{"compound": "In-Zn-O in the amorphous phase (In:Zn at. ratio 1:3)", "system": "Zn atom (bonded to 4 O; 3.44 Å from the defect) at an O vacancy holding one H (charge -1; as H on metal; the missing O was bonded to 2 In and 2 Zn; nearest metals Zn at 1.8 Å, In at 2.0 Å, In at 2.3 Å, Zn at 2.4 Å and Zn at 3.3 Å)", "method": "HSE06 on r2SCAN geometries", "remark": "such values missed their lab check; a learned potential made the glass; it may ionize in a larger cell; metals trap two of the electrons, and in HSE06 such forms are almost never as stable as charge +1", "quadrupole coupling C_Q of ⁶⁷Zn [MHz]": -17.6}
{"compound": "Mn substituting for Mo at the (112)[1-10] symmetric tilt grain boundary in C11b MoSi2", "system": "2.44 solute atoms per nm²", "method": "PBEsol + Landauer transport", "remark": "the same calculation in r2SCAN missed its lab check on pure metals' clean boundaries; what a magnetic solute adds depends strongly on the functional; the functionals differ on the solute's moment; may not be converged; sensitive to the cell, as the crystal has few channels", "specific resistance added to the clean boundary's [fΩ m²]": 8, "specific resistance [fΩ m²]": 21.7, "mean electron reflection probability [%]": 75.8, "Landauer conductance per area [×10¹⁵ S/m²]": 0.03496}
{"compound": "AuY", "space_group": "No. 63", "system": "r2SCAN structure, axes a < c < b", "method": "r2SCAN + Boltzmann transport with a constant mean free path", "remark": "not checked against measurements", "transverse orbital magnetoresistance Δρ/ρ (averaged over three axes, with field times mean free path at 100 T nm) [%]": 1.6, "transverse orbital magnetoresistance Δρ/ρ (averaged over three axes, with field times mean free path at 1000 T nm) [%]": 43, "longitudinal orbital magnetoresistance Δρ/ρ (averaged over three axes, with field times mean free path at 100 T nm) [%]": 0.84, "longitudinal orbital magnetoresistance Δρ/ρ (averaged over three axes, with field times mean free path at 1000 T nm) [%]": 18}
{"compound": "OH-functionalized amorphous SiO2 at 4.1 OH/nm²", "system": "etch step (*O)Si(OH)3 + HCOOH(g) → *OH + Si(OCHO)(OH)3(g) (HCOOH breaking the last Si-O back bond; once the site has reacted with 2 H2O), at the Si that starts bonded to O at 1.61, O at 1.61, O at 1.63 and O at 1.65 Å, whose 1.63 Å bond breaks, 1.45 nm² cell", "method": "r2SCAN+rVV10", "remark": "one patch of a glass that a learned potential made; one site of one small amorphous model; the surface is metastable, as it has a lower form; so low a frequency is only rough", "lower bound on the transition state's imaginary frequency [cm-1]": 177}
{"compound": "GaAs (F-43m) with 6.25% of the As atoms replaced by Te (1.4×10²¹ cm⁻³)", "system": "periodic array of neutral dopants, at the undoped r2SCAN lattice, no spin-orbit coupling", "method": "TASK on r2SCAN geometries", "remark": "not checked against measurements", "Fermi level above the conduction band edge (undoped host with as many electrons in rigid bands) [eV]": 0.816, "density of states at the Fermi level (undoped host with as many electrons in rigid bands) [per eV per cm³]": 6.2e+21}
{"compound": "peroxide O-O bond arising from self-trapping of holes (net charge +2) in InGaZnO4 glass cooled at 270 K ps⁻¹", "system": "on atoms within a few Å of an O site at the top of the valence band, originally bonded to Zn at 1.84 Å, Ga at 1.89 Å, Zn at 1.92 Å", "method": "r2SCAN", "remark": "a learned potential made the glass; not checked against measurements, and a related check on crystals missed; a single hole may be bound too weakly; one site in one model; the holes would rather be in the valence band", "transition level below conduction band (+2/+1) [eV]": 1.58, "transition level above valence band (+2/+1) [eV]": -0.17}
{"compound": "1L MoS2, fluorine-for-sulfur substitution, 8.6 atoms/nm²", "system": "reaction S(surface) + HF(g) + 1/2 H2(g) → F(surface) + H2S(g), 1.40 nm² cell", "method": "HSE06//r2SCAN+rVV10", "remark": "not checked against measurements; a rebuilt layer, which a real surface needn't reach", "mean reaction energy (from zero up to this coverage) [eV]": 1.44, "mean reaction energy (from 5.7 per nm² up to this coverage) [eV]": 0.99}
{"compound": "isolated system of one neutral lutetium atom and one neutral osmium atom", "system": "lowest electronic state found, positive if the Os end is positive", "method": "scalar-relativistic r2SCAN", "dipole moment (1.6 Å apart) [D]": -3.30, "dipole moment (1.8 Å apart) [D]": -3.60, "dipole moment (2 Å apart) [D]": -3.25}
{"compound": "reaction Ti(N(CH3)2)2Cl2* → Ti(N(CH3)2)Cl2* + N(CH3)2* on Si-terminated C54-TiSi2(111) precovered with 17.6 Si per nm²", "system": "1.36 nm² cell", "method": "harmonic transition-state theory on rev-vdW-DF2", "remark": "this method missed its lab check on clean surfaces' barriers; the layer has a lower arrangement that the search missed; the saddle has no imaginary mode on a rigid slab; counts from the reactant's rearranged layer; the search may have missed a lower arrangement of the layer; DFT didn't follow the whole path", "log10 of the reaction probability per collision from the gas (300 °C)": -0.4}
{"compound": "isolated system of one neutral arsenic atom and one neutral strontium atom", "system": "lowest electronic state found, spin-unrestricted", "method": "scalar-relativistic r2SCAN", "net number of unpaired spins (0.8 Å apart)": 1, "net number of unpaired spins (0.9 Å apart)": 1, "net number of unpaired spins (1 Å apart)": 1, "net number of unpaired spins (1.1 Å apart)": 1, "net number of unpaired spins (1.2 Å apart)": 1, "net number of unpaired spins (1.3 Å apart)": 1}
{"compound": "the reaction AlH(N(CH3)2)* → Al(N(CH3)2)* + H* on Al-terminated RuAl(100)", "method": "RPBE//rev-vdW-DF2", "remark": "this method puts whole depositions too far uphill", "reaction energy (each species adsorbed separately) [eV]": 0.53}
{"compound": "bilayer of WSSe (Se-W-S from the bottom) on WSSe (S-W-Se from the bottom) with its upper layer shifted 5/6 of the cell's long diagonal from AbA AcA stacking", "system": "sites lettered from the bottom, anions in capitals, AbA BaB is at 1/3", "method": "r2SCAN+rVV10", "remark": "not checked against measurements", "energy relative to AbA BaB stacking [meV per unit cell]": 48.71, "interlayer spacing between the facing atomic planes [Å]": 3.663}
{"compound": "CCHCCO* on Ru(10-11)", "method": "optB88-vdW//rev-vdW-DF2", "remark": "the same calculation in rev-vdW-DF2 missed its lab check", "formation energy (against CH4(g), H2O(g) and H2(g)) [eV]": 4.26}
{"compound": "Mo", "space_group": "Im-3m", "system": "Fe on Mo's site at the top of the slip by 1/2[1-11] on (110)", "method": "PBEsol on r2SCAN geometries", "remark": "not checked against measurements", "segregation energy (on the site nearest the fault plane, negative if bound) [eV]": -0.394}
{"compound": "Al interstitial in a-CaMgSi2O6", "system": "mean over cells' lowest sites", "method": "DD-PBE0 on r2SCAN geometries", "remark": "not checked against measurements; a learned potential made the glass; charge or spin leaves the guest in some cells", "transition level above valence band (+1/0) [eV]": 6.32}
{"compound": "clean (100) surface of silicon with p(2×2) ordering of buckled dimers", "system": "Ti atom (bonded to 4 O, and to 2 Si of the surface) of intact adsorbed Ti(OMe)4, coverage 0.85 per nm²", "method": "r2SCAN ΔSCF on r2SCAN+rVV10 geometries", "remark": "its lab check passed, but had no case like this; its calibration, in a metal, may not carry over; less sure, as electrons probably drifted into a level that the hole pulls down; less sure for a transition metal in a compound", "core-level Ti 2p3/2 binding energy (from the vacuum level of the adsorbate-free surface, calibrated to one measured line) [eV]": 461.85}
{"compound": "amorphous phase of In-Ga-Zn-O with 2:2:1 cation stoichiometry", "system": "O atom (bonded to 3 In and 1 Zn; 3.22 Å from the defect) at interstitial H (charge +1; as a hydroxyl; nearest metals Zn at 2.5 Å, Zn at 2.6 Å, Ga at 2.7 Å, In at 2.7 Å and In at 2.9 Å)", "method": "r2SCAN", "remark": "not checked against measurements; a learned potential made the glass; without the cell's charged background, about 0.2 eV higher per unit of positive charge; with the core hole its sign may differ", "initial-state O 1s binding-energy shift (relative to its element's mean in the defect-free film) [eV]": 0.34, "initial-state O 1s binding-energy shift (relative to the same atom without the defect) [eV]": 0.39}
{"compound": "the gas-phase dissociative electron attachment e⁻ + C2F5I → CF3CFI⁻ + F", "system": "parent molecule: pentafluoroiodoethane", "method": "r2SCAN-D4//ωB97X-D3(BJ)", "remark": "not checked against measurements", "thermochemical threshold energy at 0 K [eV]": 2.65}
{"compound": "cubic yttrium(III) oxide", "space_group": "No. 206", "system": "vacant O site (Va_O), net spin 0 μB at charge +2 and 1 μB at charge +1", "method": "HSE06", "remark": "the host also self-traps holes; such energies were too low in their lab check", "vertical emission energy if radiative (hole capture at charge +1) [eV]": 2.03, "vertical photoionization energy (hole release from charge +2) [eV]": 4.09}
{"compound": "Hf0.75Zr0.25O2 in the tetragonal P42/nmc structure with Ba replacing 3.12% of the cations, charge-balanced by vacancies on 1.56% of the O sites", "system": "stress-free, one quasi-random Hf23Zr8BaO63 cell", "method": "r2SCAN+rVV10", "remark": "the tetragonal cell is distorted, and is tetragonal only on average", "density [g/cm³]": 9.281, "effective polar phonon frequency [cm-1]": 231}
{"compound": "clean NiSi(010) (Pnma setting, b the shortest axis)", "system": "Cl atom (bonded to Ta; Cl-Ta 2.27 Å) of intact adsorbed TaCl5, coverage 0.89 per nm²", "method": "RPBE ΔSCF on r2SCAN+rVV10 geometries", "remark": "its lab check passed, but had no case like this; the thin slab distorts; the surface is metastable, as it has a lower form; at best metastable, as a reacted form is lower", "core-level Cl 2p3/2 binding energy (from the Fermi level, calibrated to one measured line) [eV]": 198.94}
{"compound": "one In atom on free-standing monolayer 1H-MoSe2 with two Se vacancies, one in each face and as close as they can be", "system": "where it lands, in a periodic sheet of 79 atoms", "method": "r2SCAN+rVV10", "highest filled level relative to the vacuum (on the atom's side) [eV]": -4.90, "lowest empty level relative to the vacuum (on the atom's side) [eV]": -4.33}
{"compound": "bare W(110)", "system": "ordered monolayer of the carboxylic acid C13H26O2 (R-COOH → RCOO* + ½ H2, R = dodecyl), 4.04 molecules per nm², 2 per cell", "method": "rev-vdW-DF2", "number of gauche bonds in the tails [per cell]": 0, "mean number of bonds to the surface [per molecule]": 2, "mean bond length from the molecule's O to the surface's W [Å]": 2.10}
{"compound": "the gas-phase reaction Hf(N(CH3)2)3Cp + C6H5OH → Hf(OC6H5)(N(CH3)2)3 + CpH", "system": "second reactant: a molecular model of a phenolic hydroxyl; surface modeled: an oxidised carbon mask, or a resist", "method": "transition-state theory with Eckart tunneling on PBE0-D3(BJ)//ωB97X-D3(BJ)", "remark": "not checked against measurements", "log10 of the rate constant in cm³ molecule⁻¹ s⁻¹ (100 °C, high-pressure limit)": -22.2, "log10 of the rate constant in cm³ molecule⁻¹ s⁻¹ (200 °C, high-pressure limit)": -21.1, "log10 of the rate constant in cm³ molecule⁻¹ s⁻¹ (300 °C, high-pressure limit)": -20.3, "log10 of the rate constant in cm³ molecule⁻¹ s⁻¹ (400 °C, high-pressure limit)": -19.7}